Computed values

When a neutral Si monovacancy (site 1 of 3) in Si₄GeSn₃ (space group Amm2) (32-atom supercell, referenced to the pure elements) is calculated with PET-OMat-S (machine-learned potential), the E_f is 1.29 eV. When a neutral Xe interstitial in Sr2Cu4GaSn3 (space group P-4m2) (30-atom cell, from the pure elements) is calculated with HSE06 hybrid DFT (remark: doubtful: it includes the strain energy of another functional's geometry), the E_f is 5.19 eV. When a neutral Kr interstitial in Cs2PdTeO6 (space group P-3m1) (30-atom cell, from the pure elements) is calculated with r²SCAN+rVV10 (remark: doubtful: it includes the strain energy of another functional's geometry), the E_f is 1.96 eV. When neutral H in an interstitial position in CaAu₂ (space group Imma) (24-atom cell, Ca-rich growth conditions) is calculated with vdW-DF-cx (remark: doubtful: it includes the strain energy of another functional's geometry), the E_f is 0.15 eV. We ran DFT (PBEsol) on neutral N in an interstitial position in Hf₂MoGa₅ (space group I4/mmm) (32-atom supercell, referenced to the pure elements) and found that its E_f is 0.09 eV. When a neutral In monovacancy (site 5 of 7) in In₇N₂PAs₄ (space group Imm2) (28-atom supercell, referenced to the pure elements) is calculated with r2SCAN meta-GGA, the E_f is 3.83 eV. We ran r²SCAN+D3(BJ)-ATM on a neutral H interstitial in BeHg3S4 (space group Cm) (32-atom cell, from the pure elements) and found that its E_f is 1.01 eV. We ran DFT (PBEsol) on a neutral Sc monovacancy (10-fold site) in Sc₂BiO (space group P4/nmm) (32-atom supercell, referenced to the pure elements) and found that its E_f is 1.39 eV.